DFT (r2SCAN) run on α-gallium mononitride, B–S complex (B_{Ga}–S_{N}), charge +1, Cs symmetry, local vibrational mode: the highest of 8 finished: harm. freq. = 816 cm⁻¹, harmonic local-mode frequency with boron-10 substituted for the defect's boron-11 atom = 839 cm⁻¹
rev-vdW-DF2 run on hydroxylated α-Al2O3(0001) surface with 15.3 bridging OH groups per nm², band of the Al-O stretch of OH bonded to two Al and Zn (one mode per cell) at the reacting site after the step O-SiMe3* + ZnEt2 → O-ZnEt* + SiMe3Et (earlier: SiMe3(NMe2) binds at O-H and loses NMe2 as HNMe2), 1.4 nm² surface cell (remark: such values missed their lab check in r2SCAN+rVV10; the product may have lower forms; less sure, as it couples to atoms that were held) finished: harm. freq. = 656 cm⁻¹
rev-vdW-DF2 run on Si(100)-(2×1), with one OH and one H on each dimer, and every OH on the same side of the row, band of the Si-O stretch of O bonded to Hf and Si (mixed with the symmetric Hf-O stretch of O bonded to Hf and Si; the higher in wavenumber of 2 such; one mode per cell) at the reacting site after the step O-H* + O-HfCl3* → (O)2HfCl2* + HCl (earlier: HfCl4 binds at O-H and loses Cl as HCl), 1.2 nm² cell (remark: the product may have lower forms) finished: harm. freq. = 907 cm⁻¹
rev-vdW-DF2 run on uncovered (111) face of aluminum, band of the C-O stretch of CO bonded to Al (mixed with the C-O stretch of CO bonded to Ru; one mode per cell) at the reacting site after the step Ru(dmbd)(CO)3 → Ru(dmbd)(CO)2* + CO* (dmbd = 2,3-dimethylbutadiene), 1.1 nm² surface cell (remark: such values missed their lab check in r2SCAN+rVV10; the product may have lower forms) finished: harm. freq. = 1921 cm⁻¹